First-principles data

CaIr4In2Sn4 in I-42m; HSE06; calculated band gap Eg: 0.1 eV
VNiGa₂ intermetallic in #123; r2SCAN; interband imaginary permittivity ε″ at 0.5 eV: 21; interband imaginary permittivity ε″ at 0.75 eV: 30; interband imaginary permittivity ε″ at 1 eV: 39; interband imaginary permittivity ε″ at 1.25 eV: 34; interband imaginary permittivity ε″ at 1.5 eV: 31; interband imaginary permittivity ε″ at 2 eV: 31
C24H32N2O4 in P-1; r2SCAN+rVV10; effective mass of electrons: 3.90 m₀
C₆H₁₁Cl₅OZr in #2; HSE06; calculated band gap Eg: 4.7 eV
BaFePuO6 in P-31c; HSE06; calculated lowest direct bandgap: 2.78 eV
Ca₂GaSn₂ intermetallic in #12; r2SCAN; mean Bader atomic volume of calcium: 15.8 Å^3; mean Bader atomic volume of gallium: 25.3 Å^3; mean Bader atomic volume of tin: 39.0 Å^3
FeU₂Se₅ (iron uranium selenide) in #15; r2SCAN; energy separation to the next valence band of the same spin: 0.22 eV
La₁₂Ni₆Al intermetallic in #204; r2SCAN; interband imaginary permittivity ε″ at 0.5 eV: 79; interband imaginary permittivity ε″ at 0.75 eV: 63; interband imaginary permittivity ε″ at 1 eV: 54; interband imaginary permittivity ε″ at 1.25 eV: 38; interband imaginary permittivity ε″ at 1.5 eV: 27; interband imaginary permittivity ε″ at 2 eV: 17
La₃Pt₂Ge₃ (lanthanum platinum germanide) in #63; r2SCAN; unscreened free-carrier plasma energy ħω_p: 2.19 eV; lowest bare plasma energy over all polarisations: 1.10 eV; ħω of the lowest plasmon: 13.80 eV; opaque-surface solar absorptance α_sol: 52 %; visible transmittance T_vis at a film thickness of 10 nm: 33 %; hyperbolic bandwidth: 0.00 eV
Zn2InAsO6 in C2/c; r2SCAN; elastic constant C46: 5.2 GPa
Rb₃KVCl₆ (rubidium potassium vanadium chloride) in #167; r2SCAN+U+rVV10; electric field gradient Vzz at Cl: 5.54 ×10²¹ V/m²; asymmetry parameter of the electric field gradient at Cl: 0.16; magnitude of CQ(Cl): 11.0 MHz; highest nuclear quadrupole resonance frequency of chlorine: 5.50 MHz
Ni9GeAs2 in P4/mmm; r2SCAN; magnitude of CQ(As): 5.11 MHz; highest nuclear quadrupole resonance frequency of arsenic: 2.56 MHz
RhPt₃B₂ (rhodium platinum boride) in #6; r2SCAN; C_abs/V of a small sphere in water (400–700 nm): 16 μm²/μm³; C_abs/V of a small sphere in water (700–1350 nm): 6.3 μm²/μm³
Sc₃Rh₃GeAs₂ in #189; r2SCAN; interband imaginary permittivity ε″ at 3 eV: 18; interband imaginary permittivity ε″ at 5 eV: 9.2
Y₃AmS₆ (yttrium americium sulfide) in #11; r2SCAN shifted to the HSE06 gap; calculated energy difference ΔE (absorption onset minus band gap): 0.00 eV; threshold energy for direct absorption of 10 per micrometer: 1.27 eV; direct absorption coefficient at 589 nm: 5.6 per μm; ideal PCE at 0.5 μm absorber thickness (direct transitions only): 33.1 %
C6H12N2S2 in P21/c; r2SCAN+rVV10; elastic constant C11: 20.4 GPa; elastic constant C12: 11.6 GPa; elastic constant C13: 12.4 GPa; elastic constant C22: 20.6 GPa; elastic constant C23: 6.7 GPa; elastic constant C33: 32.5 GPa